compound, symmetry, method, remark, result
Sc6Mg23, "Fm-3m, No. 225", r²SCAN, "metallic, and in good metals electrons carry most of the heat", bulk-to-shear modulus ratio 1.88; longitudinal sound velocity 6.05 km/s; vt 3.38 km/s; Debye-averaged speed of sound 3.76 km/s; Debye characteristic temperature 392 K; κ_min 0.87 W/(m K)
NaCaPaO4, Imma, r²SCAN, -, Na-site Vzz -0.152 ×10²¹ V/m²; sodium electric field gradient (EFG) asymmetry parameter 0.89; magnitude of CQ(Na) 0.382 MHz; Na NQR frequency ν_NQR (highest line) 0.214 MHz; Ca-site Vzz 2.91 ×10²¹ V/m²; calcium electric field gradient (EFG) asymmetry parameter 0.97
Co2TiSn, "P6_3/mmc, No. 194", r²SCAN, -, Co-site Vzz 0.44 ×10²¹ V/m²; cobalt electric field gradient (EFG) asymmetry parameter 0.00; magnitude of CQ(Co) 4.49 MHz; Co NQR frequency ν_NQR (highest line) 0.962 MHz; Ti-site Vzz 7.44 ×10²¹ V/m²; titanium electric field gradient (EFG) asymmetry parameter 0.00
YbRh2SiP, "I4mm, No. 107", r²SCAN, -, "absorption cross section per particle volume (C_abs/V) for a small sphere immersed in water, 400 to 700 nm 19 μm²/μm³; absorption cross section per particle volume (C_abs/V) for a small sphere immersed in water, 700 to 1350 nm 5.8 μm²/μm³"